Computed values

According to r²SCAN, Cu2ZnSiSe2S2 [C2, No. 5] has a compression modulus of 79 GPa.
At the r²SCAN level, CdIn5S8 [F-43m, No. 216] shows a compression modulus of 66 GPa.
According to r²SCAN, La3NiSi3 [Imm2] has a compression modulus of 70 GPa.
According to r2SCAN+rVV10, CaMgBi [I4/mmm, No. 139] has a compression modulus of 43 GPa.
According to r²SCAN, Y7In3N2 [Cmmm] has a compression modulus of 77 GPa.
According to r2SCAN+rVV10, Sr3GeO5 [I4cm, No. 108] has a compression modulus of 87 GPa.
At the r²SCAN level, AgZn2InS4 [I-4, No. 82] shows a compression modulus of 70 GPa.
According to r²SCAN, Nb2Si [I4/mcm] has a compression modulus of 200 GPa.
According to r2SCAN+rVV10, Cu3HfTe4 [P-43m] has a compression modulus of 37 GPa.
According to r²SCAN, Mn3Fe3Ga2 [P-6m2] has a compression modulus of 95 GPa.
At the r²SCAN level, YPt4Ga6 [P-6m2, No. 187] shows a compression modulus of 147 GPa.
At the r²SCAN level, Y3Cu2Al7 [R-3m, No. 166] shows a compression modulus of 95 GPa.
According to r²SCAN, Lu2TiO5 [Ama2, No. 40] has a compression modulus of 143 GPa.
According to PBEsol, LaPdSn [Pnma, No. 62] has a compression modulus of 87 GPa.
According to r2SCAN+rVV10, Bi2Ge3Te6 [R3m] has a compression modulus of 32 GPa.
As measured, Ru (P63/mmc) has a bulk modulus of 320.8 GPa (298 K, isothermal). According to r²SCAN, hcp Ru [P63/mmc] has a compression modulus of 340 GPa.
According to r²SCAN, TiW3 [Immm, No. 71] has a compression modulus of 256 GPa.
According to r²SCAN, Fe2Ni8Ge [C2/m, No. 12] has a compression modulus of 202 GPa.
According to r²SCAN, Ti6CN3 [P21/m] has a compression modulus of 214 GPa.
At the r2SCAN+U level, Li2TiV2O6 [C2/m, No. 12] shows a compression modulus of 105 GPa.
At the r²SCAN level, C14 Laves phase BaMg2 shows a compression modulus of 23 GPa.
According to r²SCAN, CaMg8Al4 [I4/mmm, No. 139] has a compression modulus of 48 GPa.
According to r²SCAN, Pr5GeSi2 [I4/mcm, No. 140] has a compression modulus of 58 GPa.
At the r2SCAN+U level, FeIn(BO3)2 [R-3, No. 148] shows a compression modulus of 185 GPa.